r2SCAN+rVV10 gives C16H14N2O6S2 in P2_1/c an average QTAIM atomic volume of C of 10.6 Å³, an average QTAIM atomic volume of H of 5.6 Å³, an average QTAIM atomic volume of O of 17.9 Å³, an average QTAIM atomic volume of N of 13.9 Å³ and an average QTAIM atomic volume of S of 5.6 Å³.
r2SCAN+rVV10 gives Br9 Cs3 Ge2 Sn1 in P-3m1 an average QTAIM atomic volume of Cs of 40.5 Å³, an average QTAIM atomic volume of Sn of 21.5 Å³, an average QTAIM atomic volume of Ge of 16.9 Å³ and an average QTAIM atomic volume of Br of 38.3 Å³.
r²SCAN predicts that As3 Ca2 Ni7 Zn1 in I-4m2 has an average QTAIM atomic volume of Ca of 12.7 Å³, an average QTAIM atomic volume of Ni of 13.6 Å³, an average QTAIM atomic volume of Zn of 11.5 Å³ and an average QTAIM atomic volume of As of 20.2 Å³.
r2SCAN+rVV10 gives Pb1 S7 Sb4 in P2_1/m an average QTAIM atomic volume of Pb of 24.0 Å³, an average QTAIM atomic volume of Sb of 22.1 Å³ and an average QTAIM atomic volume of S of 26.9 Å³.
r2SCAN+rVV10 predicts that Ba2Sr3CaTe6 in C2/m has an average QTAIM atomic volume of Ba of 28.5 Å³, an average QTAIM atomic volume of Sr of 20.9 Å³, an average QTAIM atomic volume of Ca of 16.1 Å³ and an average QTAIM atomic volume of Te of 53.9 Å³.
r2SCAN+rVV10 gives As2 K2 S6 Zr1 in P-3 an average QTAIM atomic volume of K of 21.0 Å³, an average QTAIM atomic volume of Zr of 12.7 Å³, an average QTAIM atomic volume of As of 19.3 Å³ and an average QTAIM atomic volume of S of 30.9 Å³.
r²SCAN gives SrPdSn2Si in I4mm an average QTAIM atomic volume of Sr of 19.6 Å³, an average QTAIM atomic volume of Pd of 24.3 Å³, an average QTAIM atomic volume of Sn of 25.2 Å³ and an average QTAIM atomic volume of Si of 23.1 Å³.
r²SCAN predicts that Ba1 La1 Mg1 O6 Sb1 in F-43m has an average QTAIM atomic volume of Ba of 20.3 Å³, an average QTAIM atomic volume of La of 19.1 Å³, an average QTAIM atomic volume of Mg of 4.4 Å³, an average QTAIM atomic volume of Sb of 8.3 Å³ and an average QTAIM atomic volume of O of 13.0 Å³.
r²SCAN gives Ca1 Ir4 Mg8 in I4/mmm an average QTAIM atomic volume of Ca of 14.6 Å³, an average QTAIM atomic volume of Mg of 7.3 Å³ and an average QTAIM atomic volume of Ir of 41.1 Å³.
r²SCAN gives Zr10Si7 in P-31m an average QTAIM atomic volume of Zr of 15.6 Å³ and an average QTAIM atomic volume of Si of 23.7 Å³.
r²SCAN predicts that Ca1 In9 Y2 in P4/mmm has an average QTAIM atomic volume of Ca of 14.3 Å³, an average QTAIM atomic volume of Y of 17.4 Å³ and an average QTAIM atomic volume of In of 27.7 Å³.
r2SCAN+rVV10 gives AgPuBr4 in C2/m an average QTAIM atomic volume of Ag of 20.3 Å³, an average QTAIM atomic volume of Pu of 21.1 Å³ and an average QTAIM atomic volume of Br of 36.0 Å³.
r2SCAN+rVV10 gives Cs1 Li1 S2 Sn1 in C2/m an average QTAIM atomic volume of Cs of 37.4 Å³, an average QTAIM atomic volume of Li of 3.4 Å³, an average QTAIM atomic volume of Sn of 27.1 Å³ and an average QTAIM atomic volume of S of 35.7 Å³.
r2SCAN+rVV10 predicts that CsKSiTe2S in P-1 has an average QTAIM atomic volume of Cs of 41.7 Å³, an average QTAIM atomic volume of K of 23.7 Å³, an average QTAIM atomic volume of Si of 11.7 Å³, an average QTAIM atomic volume of Te of 57.0 Å³ and an average QTAIM atomic volume of S of 36.1 Å³.
r²SCAN gives Au12Zn6Ge in R-3 an average QTAIM atomic volume of Au of 19.0 Å³, an average QTAIM atomic volume of Zn of 11.7 Å³ and an average QTAIM atomic volume of Ge of 15.6 Å³.
r²SCAN gives β-NaFeO2-type magnesium tin nitride an average QTAIM atomic volume of Mg of 5.4 Å³, an average QTAIM atomic volume of Sn of 14.2 Å³ and an average QTAIM atomic volume of N of 18.1 Å³.
r²SCAN predicts that Pd2 Sn1 Y2 in Cmmm has an average QTAIM atomic volume of Y of 15.9 Å³, an average QTAIM atomic volume of Pd of 23.4 Å³ and an average QTAIM atomic volume of Sn of 32.6 Å³.
r²SCAN predicts that SrRhGa6 in P4/mmm has an average QTAIM atomic volume of Sr of 18.9 Å³, an average QTAIM atomic volume of Rh of 20.5 Å³ and an average QTAIM atomic volume of Ga of 18.9 Å³.
r2SCAN+rVV10 predicts that Ba2 S1 Se1 in Pmmn has an average QTAIM atomic volume of Ba of 28.2 Å³, an average QTAIM atomic volume of Se of 42.6 Å³ and an average QTAIM atomic volume of S of 38.5 Å³.
r²SCAN predicts that Fe1 La2 Sn2 in C2/m has an average QTAIM atomic volume of La of 26.1 Å³, an average QTAIM atomic volume of Fe of 19.3 Å³ and an average QTAIM atomic volume of Sn of 33.7 Å³.
r²SCAN predicts that La in P6/mmm has an average QTAIM atomic volume of La of 37.3 Å³.
r2SCAN+rVV10 gives Br8 Fr1 Tl3 in P-3m1 an average QTAIM atomic volume of Fr of 47.7 Å³, an average QTAIM atomic volume of Tl of 27.3 Å³ and an average QTAIM atomic volume of Br of 43.7 Å³.
r2SCAN+rVV10 gives C6H5N2Cl in P-1 an average QTAIM atomic volume of C of 10.1 Å³, an average QTAIM atomic volume of H of 4.9 Å³, an average QTAIM atomic volume of N of 18.1 Å³ and an average QTAIM atomic volume of Cl of 34.7 Å³.
r2SCAN+rVV10 gives Ba2CuAg3Sb4 in P-4m2 an average QTAIM atomic volume of Ba of 27.4 Å³, an average QTAIM atomic volume of Cu of 17.5 Å³, an average QTAIM atomic volume of Ag of 22.2 Å³ and an average QTAIM atomic volume of Sb of 30.3 Å³.